We ran DFT-r2SCAN on K2NaAlO3 in Cmme and found that its volume is 15.2 Å³ per atom. When RbIr(PO4)2 in R-3 is calculated with DFT-r2SCAN, the atomisation energy per atom including spin-orbit effects is 4.96 eV/atom. We ran r2SCAN+U on the silver nickel rhodium oxide Ag₃Ni₂RhO₆ in C2/m, #12 and found that its electron occupation of the 2p subshell per oxygen atom is 5.0 and its mean energy of the filled oxygen 2p states measured from the Fermi level is -4.02 eV. When Y2BiSe in R-3m is calculated with r2SCAN+rVV10, the avg. Im ε_inter for λ from 800 to 2500 nm is 9.2. We ran DFT-r2SCAN on Y₄AsPS₂ in P2/m, #10 (remark: metallic, and in good metals electrons carry most of the heat) and found that its Pugh's ratio B/G is 1.49, its longitudinal sound velocity v_L is 5.93 km s⁻¹, its transverse wave speed c_T is 3.53 km s⁻¹, its mean acoustic wave velocity is 3.91 km s⁻¹, its Debye temperature is 412 K and its κ_min is 0.91 W/(m K). We ran DFT-r2SCAN on intermetallic Rh₂IrZn in P4/mmm, #123 and found that its mean Bader atomic volume of rhodium is 14.5 Å3, its mean Bader atomic volume of iridium is 14.7 Å3 and its mean Bader atomic volume of zinc is 11.1 Å3. When the strontium tungsten fluoride SrWF₆ in R3̄, #148 is calculated with DFT-HSE06, the largest sphere-integrated W moment magnitude is 0.96 Bohr magnetons. When Ba3Bi2F in Cmcm is calculated with r2SCAN+rVV10, the mean Bader atomic volume of barium is 29.5 Å3, the mean Bader atomic volume of bismuth is 54.4 Å3 and the mean Bader atomic volume of fluorine is 16.4 Å3. When CuB₂S₄O₁₆ in P1̄, #2 is calculated with DFT-r2SCAN, the average partial charge on copper by Bader partitioning is 1.40 e, the average partial charge on boron by Bader partitioning is 2.46 e, the average partial charge on sulfur by Bader partitioning is 4.08 e and the average partial charge on oxygen by Bader partitioning is -1.41 e. When the palladium copper indium phosphide Pd₄CuInP in P4/mmm, #123 is calculated with DFT-r2SCAN, the L* (CIELAB colour) is 81, the CIELAB a* is -5, the CIELAB b* (+ yellow, − blue) is 4 and the CIELAB chroma is 6. When the thallium titanium oxide Tl₂Ti₂O₅ in C2/m, #12 is calculated with DFT-r2SCAN, the energy spacing of the two uppermost valence bands is 0.00 eV. We ran r2SCAN shifted to the HSE06 gap on Rb2SrPuO4 in P2/m and found that its refractive index n for 589 nm light polarised at 41° to the c axis is 1.78, its b-axis refractive index at 589 nm is 1.88 and its n(589 nm) at 23° from the a axis is 1.92. We ran DFT-r2SCAN on intermetallic Ba₃Pd₂Sn₄ in C2/m, #12 and found that its Ba 5d PDOS at E_F (states/eV/Ba atom) is 0.42, its Pd 4d PDOS at E_F (states/eV/Pd atom) is 0.24, its Sn 5s PDOS at E_F (states/eV/Sn atom) is 0.030 and its Sn 5p PDOS at E_F (states/eV/Sn atom) is 0.60. When C12H16Br2MnN8 in C2/c is calculated with r2SCAN+rVV10, the electron occupation of the 3d subshell per manganese atom is 5.2, the band center ε_3d − E_VBM of occupied Mn states is -2.10 eV, the electron occupation of the 2p subshell per carbon atom is 2.9, the band center ε_2p − E_VBM of occupied C states is -5.88 eV, the electron occupation of the 2p subshell per nitrogen atom is 3.4 and the band center ε_2p − E_VBM of occupied N states is -6.44 eV. When intermetallic CrFe₅Rh₆ in Immm, #71 is calculated with DFT-r2SCAN, the first-neighbor distance r(Fe–Rh) is 2.54 Å and the first-neighbor distance r(Cr–Rh) is 2.66 Å. When the lithium chromium tungsten oxide Li₄CrW₃O₁₂ in P1, #1 is calculated with r2SCAN+U, the volume is 10.1 Å³ per atom. When MgMn2S4 in Imma is calculated with DFT-r2SCAN, the volume is 18.9 Å³ per atom. When LaAu2Sn in P63/mmc is calculated with DFT-r2SCAN (remark: metallic, and in good metals electrons carry most of the heat), the Pugh's ratio B/G is 3.41, the longitudinal sound velocity v_L is 3.25 km s⁻¹, the transverse wave speed c_T is 1.49 km s⁻¹, the mean acoustic wave velocity is 1.68 km s⁻¹, the Debye temperature is 173 K and the κ_min is 0.41 W/(m K). When Sc2TiPt3 in Immm is calculated with DFT-r2SCAN, the G-modulus is 53.3 GPa, the E is 143 GPa, the Poisson's ratio is 0.35, the density is 11.4 g/cm3, the bulk modulus under hydrostatic loading is 155 GPa and the A_U is 0.51. We ran DFT-r2SCAN on DyVO4 in I41/a and found that its electric field gradient V_zz at V is 5.07 ×10²¹ V/m², its electric field gradient asymmetry η at the vanadium nucleus is 0.00, its absolute value of eQV_zz/h at the vanadium nucleus is 6.38 MHz, its V NQR frequency ν_NQR (highest line) is 1.37 MHz, its electric field gradient V_zz at O is 3.09 ×10²¹ V/m² and its electric field gradient asymmetry η at the oxygen nucleus is 0.56. We ran r2SCAN+rVV10 on the cesium sodium phosphide CsNa₂P in Pmmn, #59 and found that its electron band mass is 0.19 m_e. We ran DFT-r2SCAN on the scandium nickel antimonide Sc₃Ni₈Sb in R3m, #160 and found that its DOS(E_F) is 0.76 per eV per atom. We ran DFT-r2SCAN on the strontium rhodium carbide Sr₃RhC₄ in C2/m, #12 and found that its volume-normalised absorption cross-section of a small spherical particle in water over 400–700 nm is 15 μm²/μm³ and its volume-normalised absorption cross-section of a small spherical particle in water over 700–1350 nm is 8.9 μm²/μm³. When Hf3Co2Si3 in Cmcm is calculated with DFT-r2SCAN, the average partial charge on hafnium by Bader partitioning is 1.48 e, the average partial charge on cobalt by Bader partitioning is -0.79 e and the average partial charge on silicon by Bader partitioning is -0.95 e.